Simulation summary

[PET-OMat-S (machine-learned potential)] HgLi8Na4Pb3 (#221): ΔH_f = -0.26 eV per atom
[DFT (r2SCAN)] Ge7Si5 (#5): ΔH_f = 0.01 eV per atom
[RPBE] ordered Mg0.8Zn0.2O (#71) (remark: doubtful: it includes the strain energy of another functional's geometry): ΔH_f = -2.34 eV per atom
[DFT-PBE] CdNSbSi (#156): ΔH_f = 0.11 eV per atom
[DFT (r2SCAN)] 1T-HfS2 (#164), two-dimensional crystal, 1-layer (remark: doubtful: it includes the strain energy of another functional's geometry): ΔH_f = -1.81 eV per atom
[PET-OMat-S (machine-learned potential)] GaSn (#194): ΔH_f = 0.05 eV per atom
[DFT-PBEsol] ordered Ga0.6Al0.4Sb (#160): ΔH_f = -0.11 eV per atom
[DFT (r2SCAN)] CsF3Pb (#38) (remark: doubtful: it includes the strain energy of another functional's geometry): ΔH_f = -2.69 eV per atom
[SevenNet-l3i5 (machine-learned potential)] CaMg2O12S3 (#176): ΔH_f = -2.04 eV per atom
[PET-OMAD-S (machine-learned potential)] GaIn2 (#139): ΔH_f = 0.04 eV per atom
[SevenNet-0 (machine-learned potential)] C7NNb8 (#164): ΔH_f = -0.51 eV per atom
[DFT-PBEsol] As3Ga2In4P3 (#8): ΔH_f = -0.23 eV per atom
[DFT-PBE] GaSSbSe2 (#6) (remark: doubtful: it includes the strain energy of another functional's geometry): ΔH_f = -0.41 eV per atom
[PBEsol+D3(BJ)] Cd3SSe2TeZn (#6) (remark: doubtful: it includes the strain energy of another functional's geometry): ΔH_f = -0.47 eV per atom
[DFT (r2SCAN)] Si2Sn (#141): ΔH_f = 0.15 eV per atom
[SevenNet-l3i5+D3(BJ) (machine-learned potential)] ordered InTe0.5Se0.5 (#186): ΔH_f = -0.37 eV per atom
[MACE-MPA-0 (machine-learned potential)] SSeV (#186) (remark: doubtful: it includes the strain energy of another functional's geometry): ΔH_f = -0.76 eV per atom
[PBE+D3(BJ)] Pt3Te2 (#139), two-dimensional crystal, 1-layer: ΔH_f = 0.06 eV per atom
[PET-OMAD-S (machine-learned potential)] Pt5Rh3 (I4/mmm): ΔH_f = -0.02 eV per atom
[DFT (r2SCAN)] Ga6NP2As3 (Cm): ΔH_f = -0.36 eV per atom
[DFT-PBEsol] β-tridymite SiO2 (P63/mmc): ΔH_f = -2.87 eV per atom; vs lab value: SiO2 (α quartz, P3121): formation enthalpy -3.15 eV/atom (298.15 K)
[optB88-vdW] BiGeSbTe4 (#160) (remark: doubtful: it includes the strain energy of another functional's geometry): ΔH_f = -0.15 eV per atom
[SevenNet-0 (machine-learned potential)] KNaTiO3 (C2/c): ΔH_f = -2.49 eV per atom
[PET-MAD-S 1.6 (machine-learned potential)] HfN3Ti2 (#164): ΔH_f = -1.94 eV per atom